First-principles data

We ran vdW-DF2 on InMe3 on the adsorbate-free Co(0001) surface (coverage 1.19 per nm², reacted: split into InCH3 (on Co) and 2 × CH3 (on Co), 2 In-C bonds opened) (remark: the same calculation in r2SCAN+rVV10 missed its lab check) and found that its energy change on reactive adsorption of the gas-phase molecule (negative if exothermic) is -1.40 eV.
When a two-quintuple-layer α-In2Se3 slab (tetrahedral sides adjoining the van der Waals gap) during interlayer slip from AcBbA-BcCaB to AcBbA-CaAbC (biaxial strain of +1%, stacking sequence read from the bottom up, capital letters denote anions) is calculated with r2SCAN+rVV10 (remark: this method missed its lab check; a layer's own planes slip at some shifts, so it may keep its form only by symmetry), the width of a shear stacking boundary according to the Frenkel-Kontorova model is 3.58 nm.